Simulation summary

Compound & Symmetry & System & Method & Remark & Result \\
\hline
Sr$_{2}$Ir$_{4}$ZnSn$_{3}$ & P$\bar{4}$m2, #115 & neutral vacant Sr site (VSr), calculated in a cell of 30 atoms & LDA & - & electronic density of states near the Fermi level (within about 0.4 eV) 0.414 states/eV per atom \\
ordered In$_{0.8}$Ga$_{0.2}$As & I$\bar{4}$, #82 & (100) face, 9.5 Å thin film & r2SCAN & - & specific surface energy 0.87 J/m² \\
Ca$_{2}$Pt$_{3}$Cu & R$\bar{3}$m, #166 & neutral Pt-on-Cu antisite (PtCu), calculated in a cell of 24 atoms & r2SCAN & - & electronic density of states near the Fermi level (within about 0.4 eV) 0.506 states/eV per atom \\
InGaS2Se & Cmc21 & sheet, 3 layers & HSEsol & doubtful: the cell may not be fully relaxed & calculated VBM–CBM gap 2.50 eV \\
Y$_{2}$Sc$_{2}$CSn$_{2}$ & I4/mmm, #139 & (001) face, 15.5 Å thin film & PBEsol & - & E$_{vac}$ − E$_{F}$ 3.28 eV \\
Y2Sc8AlGaN12 & Cm & - & r2SCAN0 & - & calculated VBM–CBM gap 2.11 eV \\
ordered GaSe$_{0.25}$S$_{0.75}$ & C2/m, #12 & Pb substitutional on Ga (PbGa) (site 4 of 4), 1 in every 24 substituted & r2SCAN+rVV10 & - & total spin magnetic moment of the cell 1 μ_B; largest single-site spin moment (m$_{max}$) 0.147 μ_B \\
IrCo$_{2}$Ni$_{2}$Al$_{5}$ & P4mm, #99 & neutral Co-on-Ir antisite (CoIr), calculated in a cell of 40 atoms & r2SCAN & - & mean radial displacement of the defect's first coordination shell (positive outward) -0.028 Å; largest atomic shift in the host crystal 0.051 Å \\